r2SCAN gives Sc3Ru3Ge2P (P-62m) a phosphorus electric field gradient (Vzz) of -0.74 ×10²¹ V/m² and a phosphorus electric field gradient (EFG) asymmetry parameter of 0.00.
r2SCAN gives tetragonal In₂BeSe₄ (I-42m) an electronic band gap at the r2SCAN level without SOC of 1.57 eV.